Simulation summary

crystal	system	method	remark	+2/0 trap level above the valence band edge of amorphous Al2O3 [eV]
a-Al2O3/a-SiO2 interface with a nearby oxygen vacancy	3.7 Å deep in the a-Al2O3 layer measured from interface 1, bonded to 3 Al	HISS	one site in one model; includes a wider rearrangement of the stack; not converged with the cell's size; a lower structure may be missing; the same calculation in HSE06 missed its lab check	4.18